First-principles data

crystal; space group; system; method; remark; formation energy [eV]
Zr12In3Ga; P4/mmm; neutral Zr-on-In antisite (site 1 of 2), 32-atom cell, from the pure elements; MACE-MPA-0 (machine-learned potential); -; 1.35
cubic perovskite cesium calcium hydride; -; neutral Li interstitial defect (Li_i), 40-site supercell, all Δμ = 0 relative to the elemental phases; AM05; doubtful: it includes the strain energy of another functional's geometry; 1.09
trigonal TlNaSbCl6; No. 149; neutral interstitial Tl (Tl_i), 27-site supercell, all Δμ = 0 relative to the elemental phases; DFT-LDA; doubtful: it includes the strain energy of another functional's geometry; -2.40
triclinic AlIn6P5Sb2; No. 1; neutral vacant In site (Va_In) (site 1 of 6), 28-site supercell, all Δμ = 0 relative to the elemental phases; HSE06 hybrid DFT; doubtful: it includes the strain energy of another functional's geometry; 3.35
monoclinic Ga7Au2Ca3; No. 12; neutral H interstitial defect (H_i), 36-site supercell, all Δμ = 0 relative to the elemental phases; HSE06 hybrid DFT; doubtful: it includes the strain energy of another functional's geometry; 0.42
monoclinic Ge3Sb2Se2Te4; No. 8; neutral vacant Ge site (Va_Ge) (site 1 of 3), 33-site supercell, all Δμ = 0 relative to the elemental phases; optB88-vdW; doubtful: it includes the strain energy of another functional's geometry; 0.54
trigonal La3P2S; No. 164; neutral vacant La site (Va_La) (next to 3 P and 3 S), 54-site supercell, all Δμ = 0 relative to the elemental phases; r2SCAN+D4+SOC; doubtful: it includes the strain energy of another functional's geometry; 4.45
Ti4IrRh; P4/mmm; neutral Rh-on-Ir antisite, 24-atom cell, from the pure elements; rSCAN; doubtful: it includes the strain energy of another functional's geometry; 0.35